Computed values

## Tl₅F₃Br₂ in C2/m, No. 12
r²SCAN results
compression modulus: 11 GPa

## 2H-SiC in P63mc
r²SCAN results
compression modulus: 228 GPa
experiment: SiC (phase not stated): bulk modulus = 224 GPa